zircon-type HfSiO4, Hf-site vacancy, M_tot = 2 μ_B at q = +2, M_tot = 1 μ_B at q = +1, metastable state at q = +1 | DD-r²SCAN (remark: from an extrapolated curve; such barriers missed their lab check, and real ones can be far lower) | classical capture barrier from the configuration-coordinate curves (hole capture at charge +1): 0.00 eV
rutile-type TiO2, (100) film at +1% biaxial strain, space group Pnn2, the ideal rutile cell's axes | PBEsol (remark: not checked against measurements) | lattice constant a: 4.540 Å | lattice constant b: 4.639 Å | lattice constant c: 2.969 Å | volume per formula unit: 31.26 Å³
aminated m-HfO2(001) surface with 3.8 bridging NH2 and 3.8 bridging OH groups per nm², following uptake of 5.7 HCl molecules per nm², removal of one surface atom as H2O(g), 1.05 nm² surface cell | RPBE//r²SCAN+rVV10 (remark: not checked against measurements; a rebuilt layer, which a real surface needn't reach; an upper bound; the starting surface has a lower form) | removal energy (at the easiest site found, with any ligands taken from the surface): 1.07 eV
one Pt atom on free-standing monolayer 1H-WSe2 with two Se vacancies, one in each face and as close as they can be | r²SCAN+rVV10 (remark: not checked against measurements; the saddle is unconfirmed; assumes that the spin changes freely; leaving the opening costs more) | barrier to pass through the sheet from where it lands: 1.97 eV
bare Cu(111), bis(ethylcyclopentadienyl)ruthenium adsorbed on a full inhibitor layer of 3-hexyne (bound by hexyne → C6H9* + ½ H2; 2.7 per nm²), 1.48 nm² cell | optB88-vdW//r²SCAN+rVV10 (remark: not checked against measurements) | molecular adsorption energy (negative if bound): -0.80 eV
isolated neutral F–Hf diatomic system, vs. E_cm, classical scattering on the repulsive part of V(r), lowest state found | scalar-relativistic ωB97M-V (remark: not checked against measurements) | momentum-transfer cross section (at 100 eV): 2.90 Å² | momentum-transfer cross section (at 300 eV): 1.80 Å² | momentum-transfer cross section (at 1000 eV): 0.958 Å² | momentum-transfer cross section (at 3000 eV): 0.472 Å²
gas-phase dissociative electron attachment e⁻ + HfCpMe → HfMe⁻ + Cp | ωB97M-V//ωB97X-D3(BJ) (remark: not checked against measurements; spin-contaminated) | thermochemical threshold energy at 0 K: 4.39 eV
gaseous ZrCl4(NMe3)⁻, doublet, anion of: tetrachloro(trimethylamine)zirconium | ωB97X-D3(BJ) | shortest Zr-Cl distance (center to ligand): 2.456 Å | longest Zr-Cl distance (center to ligand): 2.467 Å | Zr-N distance: 2.529 Å | smallest Cl-Zr-Cl angle: 94 degrees | largest Cl-Zr-Cl angle: 127 degrees | smallest Cl-Zr-N angle: 83 degrees